Calculated properties

We ran transition-state theory on rev-vdW-DF2//r2SCAN+rVV10 on the reaction O-H* + O-SiF3* → (O)2SiF2* + HF (later ligand exchange; following O-H* + SiF4 → O-SiF3* + HF; the grafted Si is bonded to one O of the surface) on OH-terminated amorphous SiO2 (4.1 OH/nm²) (A = 1.45 nm² per surface cell) (remark: r2SCAN+rVV10 missed its lab check on barriers; a higher saddle may lie on the way; one patch of a glass that a learned potential made) and found that its log10 of the rate constant of crossing the barrier in s⁻¹ (100 °C) is 0.3, its log10 of the rate constant of crossing the barrier in s⁻¹ (200 °C) is 2.5, its log10 of the rate constant of crossing the barrier in s⁻¹ (300 °C) is 3.9 and its log10 of the rate constant of crossing the barrier in s⁻¹ (400 °C) is 4.9.